Crystal & Case & Theory & Remark & Result \\
\hline
Ge(110), with one H on each top Ge atom & etch step (*Ge)(*GeH)Ge(OH)2 + H2O(g) → (*GeH)Ge(OH)3 + *GeH (H2O breaking the Ge-Ge back bond; once the site has reacted with 1 H2O), 1.36 nm² cell & rev-vdW-DF2//r2SCAN+rVV10 & r2SCAN+rVV10 missed its lab check on barriers & activation energy from the adsorbed state 0.93 eV; transition-state energy minus the sum of the isolated reactant energies 0.48 eV; back-reaction barrier 0.83 eV \\
α-cristobalite SiO2(101) with 4.9 single silanols per nm² & reaction O-Ni(iPr-amd)* + H2S → O-Ni(SH)* + HiPr-amd (co-reactant's ligand exchange; following O-H* + Ni(iPr-amd)2 → O-Ni(iPr-amd)* + HiPr-amd; the grafted Ni is bonded to one O and one OH of the surface; iPr-amd = N,N'-diisopropylacetamidinato), 1.63 nm² cell & RPBE//r2SCAN+rVV10 & r2SCAN+rVV10 missed its lab check on barriers; a lower path may exist; a spin crossing wasn't calculated; the reference surface isn't in its lowest form; the reference surface relaxed to a lower form & activation energy from the adsorbed state 1.05 eV; ΔE‡ measured from the infinitely separated reactants 0.68 eV; E$_{a}$,rev (from adsorbed products) 1.17 eV; overall kinetic barrier for reaction and desorption (largest cumulative climb between any state and a later one) 1.05 eV \\